First-principles data

Calculations on a B-on-Si substitution in β-Si<sub>3</sub>N<sub>4</sub> (charge 0, Cs symmetry, local vibrational mode: the highest of 2, in a phonon gap) with r2SCAN (remark: its lab check passed, but had no case like this) yield a harmonic wavenumber of 825 cm-1, a harmonic wavenumber (84-site cell, one k-point) of 822 cm-1 and a harmonic wavenumber (¹⁰B in place of ¹¹B at the defect's B) of 832 cm-1.
Calculations on the band of the symmetric B-H stretch of BH2 bonded to two Ge (one mode per cell) at the reacting site after the step BH3(g) + H* → BH2* + H2(g) (at a surface Ge atom next to Ge) on H-terminated Si(001)-(2×1) (computational cell 2.4 nm² in area) with PBEsol (remark: the product may have lower forms) yield a harmonic wavenumber of 2445 cm-1.
Calculations on a defect pair of a P-on-Si substitution and a missing Si atom in alpha-quartz SiO<sub>2</sub> (charge -3, C1 symmetry, local vibrational mode: the highest of 2 found about its light atoms, mainly a stretch of O-P) with HSE06 at r2SCAN's lattice (remark: its lab check passed, but had no case like this; further local modes may be missing) yield a harmonic wavenumber of 1365 cm-1.
Calculations on the band of the skeletal bend at C bonded to three C and Hf (mixed with the skeletal bend at CH bonded to two C and Hf; one mode per cell) at the reacting site after the step O-H* + Hf(MeCp)2Me(OMe) → O-Hf(MeCp)2(OMe)* + CH4 on hydroxylated α-Al<sub>2</sub>O<sub>3</sub>(0001) with a bridging OH density of 15.3 nm⁻² (computational cell 1.4 nm² in area) with r2SCAN+rVV10 (remark: such values missed their lab check in r2SCAN+rVV10; the product may have lower forms) yield a harmonic wavenumber of 628 cm-1 and a harmonic wavenumber with D in place of H of 557 cm-1.
With r2SCAN+rVV10, we obtain for the band of the bend of GeH bonded to three Si (2 modes per cell) on H-saturated Si<sub>0.5</sub>Ge<sub>0.5</sub>(100)-(2×1) with one H per dimerized surface atom (computational cell 1.2 nm² in area) (remark: one random arrangement of the alloy) a harmonic wavenumber (intensity-weighted mean) of 571 cm-1 and a harmonic wavenumber with D in place of H of 408 cm-1.
Calculations on the band of the symmetric C-H stretch of CH3 bonded to Si (3 modes per cell) at the reacting site after the step N-H* + SiMe3(NMe2) → N-SiMe3* + HNMe2 on AlN(10-10), with one NH2 on each top Al and one H on each top N (0.9 nm² cell) with r2SCAN+rVV10 (remark: the product may have lower forms) yield a harmonic wavenumber (intensity-weighted mean) of 3001 cm-1, an anharmonic wavenumber (Morse estimate) of 2872 cm-1 and a harmonic wavenumber with D in place of H of 2156 cm-1.
With rev-vdW-DF2, we obtain for the band of the Si-H stretch of SiH2 bonded to two Ge (the lower in wavenumber of 2 such; one mode per cell) at the reacting site before the step Cl* + H* → HCl(g) (with both atoms from the first of two neighbouring top atoms that aren't dimerised (SiH-Cl and SiH-H); each site atom also has an outer H) on otherwise H-covered Ge(001)-2×1, with its top layer of Si (2.6 nm² cell) a harmonic wavenumber of 2084 cm-1.
Calculations on a defect pair of H at an interstitial site and an O interstitial in m-HfO<sub>2</sub> (charge +1, at a 3-fold site of O, C1 symmetry, local vibrational mode: the 3rd highest of 4, mainly a stretch of O-O) with RPBE at r2SCAN's lattice (remark: its lab check passed, but had no case like this) yield a harmonic wavenumber of 848 cm-1.
Calculations on P on C's site next to interstitial H in 4H-SiC (P63mc) (4H polytype, charge 0, Cs symmetry, local vibrational mode: the 3rd highest of 3) with HSE06 at r2SCAN's lattice yield a harmonic wavenumber of 1337 cm-1.
Calculations on gaseous NbOF⁻ (quartet, anion of: fluorooxoniobium) with ωB97X-D3(BJ) (remark: a ground state's spin is unsure) yield a harmonic wavenumber (mode 1 of 3 in ascending order) of 164 cm-1, a harmonic wavenumber (mode 2 of 3 in ascending order) of 514 cm-1 and a harmonic wavenumber (mode 3 of 3 in ascending order) of 930 cm-1.